Calculated properties

At the ωB97M-V//ωB97X-D3(BJ) level, the gas-phase dissociative electron attachment e⁻ + CuCp(PF3) → Cu(PF3)⁻ + Cp (remark: not checked against measurements) shows a thermodynamic threshold energy at 0 K of 2.56 eV.
According to r²SCAN-D4//ωB97X-D3(BJ), the gas-phase dissociative ionization e⁻ + V(O)Me → VMe + O⁺ + 2 e⁻ (remark: not checked against measurements) has a thermodynamic threshold energy at 0 K of 20.27 eV.
At the B2GP-PLYP-D3(BJ)//ωB97X-D3(BJ) level, electron ionization of gaseous Mo(CO)(N2) with neutral loss of Mo(CO) to leave N2⁺ and 2 free electrons (remark: not checked against measurements; a ground state's spin is unsure) shows a thermodynamic threshold energy at 0 K of 16.40 eV.
At the PBE0-D3(BJ)//ωB97X-D3(BJ) level, TaF2Cl2⁺ formation from gas-phase TaF3Cl2 (e⁻ + TaF3Cl2 → TaF2Cl2⁺ + F + 2e⁻) (remark: not checked against measurements) shows a thermodynamic threshold energy at 0 K of 12.95 eV.
According to B2GP-PLYP-D3(BJ)//ωB97X-D3(BJ), the gas-phase dissociative ionization e⁻ + tBuI → tBu + I⁺ + 2 e⁻ (parent molecule: tert-butyl iodide) (remark: this method's mean absolute error is over its lab check's limit) has a thermodynamic threshold energy at 0 K of 12.52 eV.
According to PBE0-D3(BJ)//ωB97X-D3(BJ), the gas-phase ion-pair formation e⁻ + AsH2(NHtBu) → AsH2⁻ + NHtBu⁺ (rearranged) + e⁻ (remark: not checked against measurements) has a thermodynamic threshold energy at 0 K of 6.21 eV.
According to B2GP-PLYP-D3(BJ)//ωB97X-D3(BJ), the Cl-loss channel forming NbOCl2⁻ in DEA to gaseous NbOCl3 (remark: not checked against measurements; a ground state's spin is unsure) has a thermodynamic threshold energy at 0 K of 2.55 eV.
According to B2GP-PLYP-D3(BJ)//ωB97X-D3(BJ), the gas-phase EI fragmentation SiF3(OCH2CF3) + e⁻ → [SiF2(OCH2CF3)]⁺ (rearrangement ion) + F + 2e⁻ (remark: not checked against measurements) has a thermodynamic threshold energy at 0 K of 13.46 eV.
According to CCSD(T)//ωB97X-D3(BJ), the gas-phase dissociative electron attachment e⁻ + AlH2(NH2) → AlH(NH2) + H⁻ (remark: not checked against measurements) has a thermodynamic threshold energy at 0 K of 2.93 eV.
At the r²SCAN-D4//ωB97X-D3(BJ) level, the gas-phase ion-pair formation e⁻ + SiMe3(CH2Ph) → SiMe3⁺ + CH2Ph⁻ + e⁻ (remark: not checked against measurements) shows a thermodynamic threshold energy at 0 K of 8.60 eV.
At the ωB97M-V//ωB97X-D3(BJ) level, the NCO⁺ + In + 2e⁻ fragmentation channel of gas-phase In(NCO) under electron ionization (remark: not checked against measurements) shows a thermodynamic threshold energy at 0 K of 15.80 eV.
According to PBE0-D3(BJ)//ωB97X-D3(BJ), the gas-phase dissociative electron attachment e⁻ + SiH3(NHtBu) → SiH3⁻ + NHtBu (remark: not checked against measurements) has a thermodynamic threshold energy at 0 K of 2.60 eV.
According to ωB97M-V//ωB97X-D3(BJ), the gas-phase dissociative ionization e⁻ + BH2(NMe3) → BH2⁺ + NMe3 + 2 e⁻ (remark: not checked against measurements) has a thermodynamic threshold energy at 0 K of 9.81 eV.
According to PBE0-D3(BJ)//ωB97X-D3(BJ), ion-pair production in the gas phase (e + Mg(SiH3)Cl → Mg(SiH3)⁺ + Cl⁻ + e) (remark: not checked against measurements) has a thermodynamic threshold energy at 0 K of 7.75 eV.
At the ωB97M-V//ωB97X-D3(BJ) level, the gas-phase dissociative electron attachment e⁻ + BH2(SiMe3) → BH2 + SiMe3⁻ (remark: not checked against measurements) shows a thermodynamic threshold energy at 0 K of 2.87 eV.
At the CCSD(T)//ωB97X-D3(BJ) level, the Br-loss channel forming SiClBr⁻ in DEA to gaseous SiClBr2 (remark: not checked against measurements) shows a thermodynamic threshold energy at 0 K of 0.77 eV.